{"compound": "β-ZrF4(100) with one added ZrF4 unit", "system": "ligand transfer F* + AlCl(CH3)2 → Cl* + AlF(CH3)2, which hands Cl to the added Zr atom (originally bonded to 6 F), 1.54 nm² cell", "method": "r²SCAN+rVV10", "remark": "the saddle may be that of another motion", "interatomic Cl-Zr distance in the activated complex (bond made by the reaction) [Å]": 2.40, "interatomic Al-F distance in the activated complex (bond made by the reaction) [Å]": 1.82, "interatomic Al-Cl distance in the activated complex (bond cleaved by the reaction) [Å]": 3.30, "lower bound on the imaginary frequency of the first-order saddle point [cm-1]": 28}